DFT results

When V3Zn (space group Cmmm, no. 65) is calculated with DFT (r2SCAN), the bulk modulus is 124 GPa.
We ran r2SCAN+rVV10 on Ba2Ag2SbP (space group P-6m2) and found that its bulk modulus is 51 GPa.
We ran r2SCAN+U on kieserite-type CoSeO4·H2O and found that its bulk modulus is 54 GPa.
When CoCrNi6 (space group Amm2, no. 38) is calculated with DFT (r2SCAN), the bulk modulus is 198 GPa.
We ran r2SCAN+rVV10 on CrIrTe4 (space group C2/m, no. 12) and found that its bulk modulus is 49 GPa.
We ran DFT (r2SCAN) on CuSc2Zn16 (space group R3m, no. 160) and found that its bulk modulus is 101 GPa.
When Ba3BiSb2O9 (space group P-3m1) is calculated with DFT (r2SCAN), the bulk modulus is 130 GPa.
We ran DFT (r2SCAN) on Ag2AuY2 (space group I4/mmm, no. 139) and found that its bulk modulus is 88 GPa.